Calculated properties

ordered Mg₀.₂₅Zn₀.₇₅Se [P4̄3m], Cuᵢ, ordered alloy, under the most favorable growth conditions for the defect, Δμ_Cu = 0 eV relative to the elemental phase
functional: r2SCAN with HSE06 band edges
remark: a lower state may be missing; the defect may not keep this charge in a larger cell; not checked against measurements
formation energy with Fermi level at valence band top (charge +2): 0.47 eV

PbZrO₃ [Pbam], Au_Zr, growth conditions chosen to minimise the dopant's formation energy, chemical potentials of 0 eV (Au) and -9.04 eV (Zr) referenced to the elements
functional: r2SCAN with HSE06 band edges
remark: not checked against measurements
formation energy with Fermi level at valence band top (charge -4): 10.81 eV